Calculated properties

formula; case; theory; result
gaseous YCl2⁻; singlet, anion of: yttrium dichloride; ωB97X-D3(BJ); "Hirshfeld charge on the Y atom -0.13 e; Hirshfeld charge on each Cl atom -0.44 e"
gaseous Y(SH)2⁻; singlet, anion of: bis(sulfanyl)yttrium; ωB97X-D3(BJ); "Hirshfeld charge on the Y atom -0.13 e; Hirshfeld charge on each sulfanyl ligand -0.43 e"
gaseous YH(NHMe)2⁻; doublet, anion of: hydridobis(methylamido)yttrium; ωB97X-D3(BJ); "Hirshfeld charge on the Y atom 0.07 e; Hirshfeld charge on the lone H on the central Y -0.31 e; Hirshfeld charge on each methylamido ligand -0.37 e; Hirshfeld spin population on the Y atom 0.92; Hirshfeld spin population on the lone H on the central Y 0.02; Hirshfeld spin population on each methylamido ligand 0.03"
gaseous Y(NH2); name: amidoyttrium; ωB97X-D3(BJ); "Hirshfeld charge on the Y atom 0.25 e; Hirshfeld charge on the amido ligand -0.25 e"
gaseous Y(NH2)3; name: triamidoyttrium; ωB97X-D3(BJ); "Hirshfeld charge on the Y atom 0.90 e; Hirshfeld charge on each amido ligand -0.30 e"
gaseous Y(OMe)3; name: trimethoxoyttrium; ωB97X-D3(BJ); "Hirshfeld charge on the Y atom 0.99 e; Hirshfeld charge on each methoxo ligand -0.33 e"
gaseous Y(MeCp)⁺; doublet, cation of: (methylcyclopentadienyl)yttrium; ωB97X-D3(BJ); "Hirshfeld charge on the Y atom 0.87 e; Hirshfeld charge on the methylcyclopentadienyl ligand 0.13 e; Hirshfeld spin population on the Y atom 0.90; Hirshfeld spin population on the methylcyclopentadienyl ligand 0.10"
gaseous Y(EtCp)⁻; doublet, anion of: (ethylcyclopentadienyl)yttrium; ωB97X-D3(BJ); "Hirshfeld charge on the Y atom -0.44 e; Hirshfeld charge on the ethylcyclopentadienyl ligand -0.56 e; Hirshfeld spin population on the Y atom 0.74; Hirshfeld spin population on the ethylcyclopentadienyl ligand 0.26"
gaseous Y(OH); name: hydroxoyttrium; ωB97X-D3(BJ); "Hirshfeld charge on the Y atom 0.27 e; Hirshfeld charge on the hydroxo ligand -0.27 e"
gaseous YCl2(OiPr)⁺; doublet, cation of: dichloro(isopropoxo)yttrium; ωB97X-D3(BJ); "Hirshfeld charge on the Y atom 1.02 e; Hirshfeld charge on each Cl atom -0.21 e; Hirshfeld charge on the isopropoxo ligand 0.41 e; Hirshfeld spin population on the Y atom 0.01; Hirshfeld spin population on each Cl atom 0.01; Hirshfeld spin population on the isopropoxo ligand 0.97"
gaseous YCp⁻; doublet, anion of: (cyclopentadienyl)yttrium; ωB97X-D3(BJ); "Hirshfeld charge on the Y atom -0.44 e; Hirshfeld charge on the cyclopentadienyl ligand -0.56 e; Hirshfeld spin population on the Y atom 0.76; Hirshfeld spin population on the cyclopentadienyl ligand 0.24"
gaseous YCl3(OH2)⁻; doublet, anion of: aquatrichloroyttrium; ωB97X-D3(BJ); "Hirshfeld charge on the Y atom 0.14 e; least positive Hirshfeld charge on one Cl atom -0.41 e; most positive Hirshfeld charge on one Cl atom -0.40 e; Hirshfeld charge on the aqua ligand 0.06 e; Hirshfeld spin population on the Y atom 0.92; Hirshfeld spin population on each Cl atom 0.02"
gaseous YOCl⁺; doublet, cation of: chlorooxoyttrium; ωB97X-D3(BJ); "Hirshfeld charge on the Y atom 1.39 e; Hirshfeld charge on the O atom -0.24 e; Hirshfeld charge on the Cl atom -0.15 e; Hirshfeld spin population on the Y atom 0.04; Hirshfeld spin population on the O atom 0.93; Hirshfeld spin population on the Cl atom 0.02"
gaseous YCp2⁻; singlet, anion of: bis(cyclopentadienyl)yttrium; ωB97X-D3(BJ); "Hirshfeld charge on the Y atom -0.08 e; Hirshfeld charge on each cyclopentadienyl ligand -0.46 e"
gaseous YH2; name: yttrium dihydride; ωB97X-D3(BJ); "Hirshfeld charge on the Y atom 0.53 e; Hirshfeld charge on each H atom -0.27 e; Hirshfeld spin population on the Y atom 0.96; Hirshfeld spin population on each H atom 0.02"
gaseous YCl3(OMe2)⁺; doublet, cation of: trichloro(dimethyl ether)yttrium; ωB97X-D3(BJ); "Hirshfeld charge on the Y atom 0.84 e; least positive Hirshfeld charge on one Cl atom -0.23 e; most positive Hirshfeld charge on one Cl atom -0.01 e; Hirshfeld charge on the dimethyl ether ligand 0.42 e; Hirshfeld spin population on the Y atom 0.01; lowest Hirshfeld spin population on one Cl atom 0.00"
gaseous YCl2(SH)⁻; doublet, anion of: dichloro(sulfanyl)yttrium; ωB97X-D3(BJ); "Hirshfeld charge on the Y atom 0.17 e; Hirshfeld charge on each Cl atom -0.40 e; Hirshfeld charge on the sulfanyl ligand -0.38 e; Hirshfeld spin population on the Y atom 0.93; Hirshfeld spin population on each Cl atom 0.02; Hirshfeld spin population on the sulfanyl ligand 0.03"
gaseous YHCl2⁺; doublet, cation of: dichlorohydridoyttrium; ωB97X-D3(BJ); "Hirshfeld charge on the Y atom 1.16 e; Hirshfeld charge on the H atom 0.17 e; Hirshfeld charge on each Cl atom -0.16 e; Hirshfeld spin population on the Y atom 0.18; Hirshfeld spin population on the H atom 0.82; Hirshfeld spin population on each Cl atom 0.00"
gaseous YCl3(CO)⁻; doublet, anion of: carbonyltrichloroyttrium; ωB97X-D3(BJ); "Hirshfeld charge on the Y atom 0.49 e; least positive Hirshfeld charge on one Cl atom -0.39 e; most positive Hirshfeld charge on one Cl atom -0.37 e; Hirshfeld charge on the carbonyl ligand -0.34 e; Hirshfeld spin population on the Y atom 0.27; lowest Hirshfeld spin population on one Cl atom 0.01"
gaseous Y(iPr-fmd)2; name: bis(N,N'-diisopropylformamidinato)yttrium; ωB97X-D3(BJ); "Hirshfeld charge on the Y atom 0.39 e; Hirshfeld charge on each N,N'-diisopropylformamidinato ligand -0.19 e; Hirshfeld spin population on the Y atom 0.89; Hirshfeld spin population on each N,N'-diisopropylformamidinato ligand 0.05"
gaseous YCl3(OMe2)⁻; doublet, anion of: trichloro(dimethyl ether)yttrium; ωB97X-D3(BJ); "Hirshfeld charge on the Y atom 0.17 e; least positive Hirshfeld charge on one Cl atom -0.41 e; most positive Hirshfeld charge on one Cl atom -0.39 e; Hirshfeld charge on the dimethyl ether ligand 0.02 e; Hirshfeld spin population on the Y atom 0.83; lowest Hirshfeld spin population on one Cl atom 0.01"
gaseous YO⁺; singlet, cation of: yttrium monoxide; ωB97X-D3(BJ); "Hirshfeld charge on the Y atom 1.49 e; Hirshfeld charge on the O atom -0.49 e"